First-principles data

Q: What does DFT-PBEsol give for a (001) film of CsF2 (about 11 Å thick, with Cl for the outermost F) (remark: doubtful)?
A: The distance from a replaced site to the nearest atom of the rest of the film is 2.009 Å.